First-principles data

simple cubic Sn; PBE (remark: doubtful); density of electronic states g(E) within roughly 0.2 eV on either side of the Fermi level: 0.599 states/eV per atom; average v_F: 13.14 10⁵ m/s
ordered InSe₀.₂₅S₀.₇₅ (No. 164), (0001)-plane biaxial strain: +2%, cell clamped out of plane; PBE+D3(BJ); hole effective mass m_h* harmonically averaged over directions: 0.164 mₑ; strain energy per atom: 5.945 meV/atom; mean in-plane stress σ_∥ (positive = tensile): 1.726 GPa